DFT results

gas-phase reaction TaF3(OH)2 → TaF3(OH) + OH; PBE0-D3(BJ); d_reactant(Ta-O), leaving ligand: 1.880 Å; overall Wiberg-Mayer bond order between the leaving ligand and the rest of the complex: 1.02; relaxed bond force constant k_relaxed for the bond that dissociates: 391 N/m; Bader fragment charge of the leaving ligand before dissociation: -0.56 e; vertical bond dissociation energy, electronic energy only: 536 kJ/mol